{"formula": "Nb2FeS6", "sg": "C2/m, monoclinic", "xc": "PBEsol", "net moment [μB/atom]": 0.24}
{"formula": "LiOsF6", "sg": "R-3", "xc": "HISS", "net moment [μB/atom]": 0.38}
{"formula": "CrCsSe2", "sg": "R-3m, rhombohedral", "xc": "PBEsol", "net moment [μB/atom]": 0.75}
{"formula": "Pt2Co", "sg": "I4/mmm, tetragonal", "xc": "GAM", "net moment [μB/atom]": 0.94}
{"formula": "TaFeB4", "sg": "P6/mmm", "case": "(11-20) surface, 7.7 Å film", "xc": "PBEsol", "net moment [μB/atom]": 0.16}
{"formula": "Fe5VC2", "sg": "P21, monoclinic", "xc": "r²SCAN", "remark": "doubtful", "net moment [μB/atom]": 1.36}
{"formula": "Co4Ir2AlTi", "sg": "Pmm2, orthorhombic", "xc": "r²SCAN", "net moment [μB/atom]": 0.74}
{"formula": "Ga3ZnPd2Ir4Fe2Ti4", "sg": "Fmm2, orthorhombic", "xc": "r²SCAN", "net moment [μB/atom]": 0.08}